[PBEsol on HSE06 geometries] monoclinic zirconium dioxide in P21/c, C at the O position neighboring Hf at the Zr position, charge +3, spin 1/2, on the O site with 3 Zr at a mean 2.09 Å, about C1 symmetry, nucleus: O with 3 Zr at 2.14 to 2.20 Å and 1 Hf at 2.30 Å, 2.54 Å from the atom with the most spin: ¹⁷O isotropic hyperfine coupling constant = -11.1 MHz, anisotropic ¹⁷O hyperfine coupling constant b (A∥ = a + 2b) = -3.07 MHz, ¹⁷O quadrupole coupling constant = -0.99 MHz, spin-up minus spin-down electron count in the atom's Voronoi cell = 0.025 electrons
[r2SCAN+rVV10] tetragonal ordered Mg0.5Zn0.5Se in P-4m2, Nb at the Zn position, ordered phase of the alloy: shortest Nb–Se bond length, q = +1 = 2.57 angstrom, Nb off-site displacement, q = +1 = 0.01 angstrom, shortest Nb–Se bond length, q = 0 = 2.64 angstrom, Nb off-site displacement, q = 0 = 0.08 angstrom
[LAK with a full core hole on r2SCAN geometries] InGaZnO4 in a low-density amorphous state at 4.75 g/cm³, O atom (neighbours Ga at 1.83 Å (which has 4 O), Zn at 1.98 Å (4 O), In at 2.09 Å (5 O)), non-defective cell, melt-quench realization 7, spectrum broadened by 1 eV, photon energies calibrated using the experimental ZnO peak (remark: such values missed their lab check; a learned potential made the glass): O K-edge XANES onset energy at σ = 0.25 Mb = 531.38 eV, O K-edge XAS centroid (528–548 eV) = 538.51 eV, 1st peak energy in O K-XANES (of 4 peaks) = 533.1 eV, O K-edge absorption peak energy (2nd of 4 peaks) = 536.2 eV, E_peak (O K-edge absorption, peak 3 of 4) = 539.0 eV, E_peak (O K-edge XAS, peak 4 of 4) = 546.3 eV
[r2SCAN ΔSCF on r2SCAN+rVV10 geometries] clean wurtzite ZnO(10-10), surface Zn atom (bonded to 3 O, and to F of the adsorbate; 0.1 Å above the adsorbate-free surface's top heavy atom; one of 2 alike) beside the adsorbed product of the step WF6 → WF5* + F*, coverage = 0.75/nm2 (remark: its lab check passed, but had no case like this; the product may have lower forms): ΔEB(Zn 2p3/2) relative to the substrate line = 0.77 eV, initial-state term of ΔEB(Zn 2p3/2) relative to the substrate line = 0.40 eV, core-hole screening contribution to the Zn 2p3/2 BE shift relative to the substrate signal = 0.37 eV
[PBE0-D3(BJ)//ωB97X-D3(BJ)] gas-phase dissociative ionization e⁻ + SeH(NEt2) → Se(NEt2) + H⁺ + 2 e⁻ (remark: not checked against measurements): thermochemical reaction threshold ΔE(0 K) = 16.23 eV
[ωB97M-V/SMD//B3LYP-D4] nucleophilic cleavage of the Si–O bond of SiF3–OHf(OH)3, a molecular model of hafnium silicate, by the F⁻ ion in water, 3 added explicit waters, c(etchant) = 1 mol/L, associative path instead of the lowest path located (remark: this method missed its lab check; the metal has fewer neighbors than in many solids, so may react far more easily than its film; the metal may hold too few waters; forms with a further bridge, which can be much lower, were left out): ΔG‡ at 25 °C (maximum rise in G from the reactants or any prior minimum) = 46.0 kJ/mol
[ωB97M-V/SMD//B3LYP-D4 with no outer waters and a literature proton hydration energy] dissociation of aqueous [Pb(C3H2O4)(H2O)3] into H⁺ and [Pb(C3H2O4)(OH)(H2O)2]⁻, ligand, in any protonation state: malonate (remark: this method missed its lab check; the method's mean absolute error on like measurements is 4.1 log units): acid dissociation exponent at 25 °C = 10.2, standard reaction free energy ΔG° at 25 °C = 58.1 kJ/mol
[RPBE] Nb cluster with 6 atoms on Cu(100), no chemical reaction with the support (remark: the same calculation in r2SCAN+rVV10 missed its lab check): E_upright/heaped − E_flat = 0.83 eV
[DD-PBE0 on HSE06 geometries] cubic yttria, H at an interstitial site neighboring H at an interstitial site, -1 charge state, S = 1/2, symmetry close to C3 (remark: this charge is never the stable one): sum of H atomic spin populations = 0.63 electrons, sum of O atomic spin populations = 0.37 electrons, sum of Y atomic spin populations = 0.00 electrons
[r2SCAN+rVV10] Mg in place of Hf at the 180° domain wall on (100) in polar orthorhombic (Pca21) HfO2, with the tetragonal pattern reversed and the polar layers in register, charge -2, defect at (0, 0, 0) of the non-polar parent's cell, one defect per 51 Å² of wall, wall moving with oxygen crossing the cation plane (remark: not checked against measurements): ΔE‡ for motion of the undefected domain wall, same area of wall = 0.097 eV
[rev-vdW-DF2 with HSE06 band edges] cristobalite-like GeSe2 in I-42d, interstitial Ti, with the pure elements as reservoirs (remark: a lower state may be missing; not checked against measurements): defect formation energy at mid-gap = -0.42 eV, ground-state defect charge for EF − EV = Eg/2 = -1 e
[rev-vdW-DF2] reaction Ti(CH3)2Cp2(g) + 2 SiHCl3(g) + 18 H2(g) → TiSi2(s) + 12 CH4(g) + 6 HCl(g) (remark: this method missed its lab check, putting depositions too far uphill): ΔE_elec of reaction = -8.70 eV, Gibbs free energy change at 200 °C for gaseous reactants and products each at 1 bar = -5.39 eV, Gibbs free energy change at 300 °C for gaseous reactants and products each at 1 bar = -5.20 eV, Gibbs free energy change at 400 °C for gaseous reactants and products each at 1 bar = -4.94 eV